| compound | case | functional | remark | change in work function on coating [eV] |
|---|---|---|---|---|
| Ag(111) (clean surface) | ordered monolayer of the sulfonic acid C12H26O3S (R-SO3H → RSO3* + ½ H2, R = dodecyl), packing density 3.97 molecules/nm², 2 per supercell | optB88-vdW on rev-vdW-DF2 geometries | this kind of calculation missed its lab check; such changes were mostly too negative; noisy by about 0.05 eV | -0.99 |